Within EV93, Co2LiNaO4 (space group R-3m) (1 + 1 superlattice) is found to have a harmonic average of the effective mass of holes over crystal directions of 3.977 m0.
Li2PtO3 (space group C2/m) (at 10 GPa) was studied in r2SCAN meta-GGA, where its atomic volume equals 9 Å³ per atom.